{"compound": "Ba7BiW16O48", "space_group": "P1, No. 1", "method": "r2SCAN+U", "heat of formation [eV atom⁻¹]": -2.37}
{"compound": "wurtzite-derived cadmium tin nitride", "method": "DFT-r2SCAN", "heat of formation [eV atom⁻¹]": 0.11}
{"compound": "Rh2Cu", "space_group": "P-3m1, No. 164", "method": "r2SCAN+D4", "heat of formation [eV atom⁻¹]": 0.05}
{"compound": "ZnNiGe2O6", "space_group": "C2/c, No. 15", "method": "r2SCAN+U", "heat of formation [eV atom⁻¹]": -1.75}
{"compound": "A15 wolfram", "method": "DFT-r2SCAN", "heat of formation [eV atom⁻¹]": 0.11}
{"compound": "Ni2SbTe", "space_group": "P-6m2, No. 187", "method": "DFT (LDA)", "heat of formation [eV atom⁻¹]": -0.28}
{"compound": "CaNi3ZnAl", "space_group": "P-62m", "method": "DFT-r2SCAN", "heat of formation [eV atom⁻¹]": -0.36}
{"compound": "Sr2Mg12Pd7", "space_group": "P-6, No. 174", "method": "r2SCAN+rVV10", "heat of formation [eV atom⁻¹]": -0.48}